DFT results

We ran r2SCAN on a Ga atom (neighbours O at 1.85, 1.92, 1.92, 1.97 and 2.22 Å; nearest metal Ga at 2.95 Å; 3.56 Å from the defect) at an O vacancy (charge +2; the missing O was bonded to 3 Ga; nearest metals Ga at 1.6 Å, Ga at 2.1 Å, Ga at 2.2 Å, Ga at 3.1 Å and Ga at 3.3 Å) in amorphous Ga2O3 (remark: not checked against measurements; a learned potential made the glass; includes a lasting rearrangement of the glass; without the cell's charged background, about 0.2 eV higher per unit of positive charge; with the core hole its sign may differ) and found that its initial-state chemical shift of the Ga 1s binding energy from its mean in the defect-free film is 0.32 eV and its ΔEB(Ga 1s, initial state) with respect to the same site in the defect-free cell is 0.43 eV. We ran r2SCAN on a Ga atom (bonded to 4 O; 3.53 Å from the defect) at interstitial H (charge +1; as a hydroxyl; nearest metals Ga at 2.4 Å, In at 2.7 Å, Ga at 3.0 Å, Zn at 3.1 Å and Ga at 3.4 Å) in non-crystalline In–Ga–Zn oxide with [In]:[Ga]:[Zn] = 1:4:1 (remark: not checked against measurements; a learned potential made the glass; without the cell's charged background, about 0.2 eV higher per unit of positive charge; with the core hole its sign may differ) and found that its initial-state chemical shift of the Ga 1s binding energy from its mean in the defect-free film is -0.04 eV and its ΔEB(Ga 1s, initial state) with respect to the same site in the defect-free cell is 0.07 eV.